Calculated properties

Mg4ZnS5 (space group R3m, No. 160) / optB88-vdW / hole effective mass mh* harmonically averaged over directions 0.649 m_0